DFT results

We ran rVV10 on a sheet of LiSbO2 (space group P4mm, No. 99) (3L) (remark: doubtful) and found that its ionisation energy is 4.55 eV. When the (110) facet of zinc blende GaBi (film thickness 13.4 Å) is calculated with PBEsol, the specific surface energy is 0.42 J/m². When the (110) facet of magnesium zinc oxide MgZnO2 (space group P4/mmm, No. 123) (film thickness 8.4 Å) is calculated with LDA, the specific surface energy is 1.01 J/m². We ran revPBE on the (100) facet of Zn3SSe2 (space group Cmc2_1, No. 36) (film thickness 11.7 Å) and found that its ionisation energy is 5.78 eV. We ran PBEsol on a neutral F vacancy in Y2H6P3F3 (space group P321, No. 150) (supercell of 42 atoms) and found that its net μ_spin per cell is 1 Bohr magnetons and its largest atomic spin magnetic moment is 0.305 Bohr magnetons. When a sheet of HfSnS2Se2 (space group P2/m) (3 layers) is calculated with MS2, the theoretical energy gap is 0.00 eV. When a substitutional Ga impurity at the Pb site in PbSi2N4 (space group I-42d, No. 122) (on 1 of 4 sublattice sites) is calculated with PBE (remark: doubtful), the net μ_spin per cell is 0.999 Bohr magnetons. When InAl2GaO6 (space group Cm) is calculated with PBEsol, the ΔEf is -2.41 eV atom⁻¹. We ran PBE on the (11-20) facet of 2H-SiC (6.2 Å film with H-terminated surfaces) and found that its theoretical minimum vertical band gap is 3.431 eV. As measured, bulk SiC (3C, F-43m) has a smallest direct gap of 6.0 eV (298 K). We ran PBE on a substitutional Ga impurity at the Zn site in intermetallic Zn2Al5 (space group C2/m, No. 12) (+1.5% biaxial strain in the (001) plane (cubic {311}), 1 in 10 substituted) and found that its ΔE_sub is -0.02 eV. When the (110) facet of cubic BAs (film thickness 15.3 Å) is calculated with HSE06, the ionisation energy is 5.53 eV. We ran HSE06 on a neutral S-on-W antisite defect (next to 6 Se) in W2SSe3 (space group Pmn2_1, No. 31) (supercell of 24 atoms) and found that its theoretical largest energy gap near the Fermi level is 0.426 eV.